First-principles data

When Si$_{2}$H$_{6}$* dissociation to SiH$_{3}$SiH$_{2}$* + H* on O/Ru(0001) with 5.9 O atoms/nm² (supercell area of 1.02 nm²) is calculated with harmonic transition-state theory on optB88-vdW//rev-vdW-DF2 (remark: the same calculation in rev-vdW-DF2 missed its lab check on clean surfaces' barriers), the common logarithm of the reaction probability per surface collision from the gas phase at 300 °C, layer blocking not included is 0.0. We ran harmonic transition-state theory on optB88-vdW//rev-vdW-DF2 on MoO$_{2}$Cl$_{2}$* dissociation to MoOCl$_{2}$* + O* on Cl/Mo(110) with 5.3 Cl atoms/nm² (supercell area of 1.12 nm²) (remark: the same calculation in rev-vdW-DF2 missed its lab check on clean surfaces' barriers; the layer rearranges into a higher form than its reference, and a lower one may exist; may be too fast, as any rise to the separated fragments isn't counted) and found that its common logarithm of the reaction probability per surface collision from the gas phase at 300 °C, layer blocking not included is 0.0.